Computed values

| Compound | Symmetry | System | Method | E_f [eV/atom] |
|---|---|---|---|---|
| SnHfSe3 | No. 62 | - | r2SCAN+rVV10 | -1.12 |
| ordered In0.875Al0.125P | No. 216 | - | HSE06 | -0.38 |
| ScHf3C3N | Pm-3m | - | r2SCAN | -1.24 |
| Sr3Cu2Mo4O16 | P1 | - | r2SCAN+U | -2.25 |
| Ta5B2C4 | P-6m2 | - | r2SCAN | -0.69 |
| SnLiSi3P4 | No. 12 | - | r2SCAN+rVV10 | -0.26 |
| TiZnN2 | No. 4 | - | r2SCAN+rVV10 | -1.08 |
| Mg26Ti6O31 | Pm-3m | no spin | r2SCAN | -2.86 |
| Al4Zn8Ag3TlTe16 | No. 115 | - | HSEsol | -0.47 |
| Al8Ir5 | No. 221 | - | r2SCAN | -0.87 |
| Al5Cu3As2Se6 | No. 217 | - | r2SCAN+rVV10 | -0.70 |
| WK3O5 | No. 166 | - | r2SCAN | -2.07 |
| WTa3In2TlKO12 | No. 2 | - | r2SCAN | -2.41 |
| YNi3Rh3As4 | P-6m2 | - | r2SCAN | -0.64 |
| MoNb4O13 | No. 1 | - | r2SCAN | -2.68 |
| Al4Ga3Sb7 | No. 44 | - | r2SCAN | -0.25 |